Sr2MnMoO6 (Fm-3m): calculated and measured properties

Density: calculated: PBEsol 6.12 g/cm³ | expt.: 5.516 g/cm³ ((NH4)3FeF6 type, X-ray density)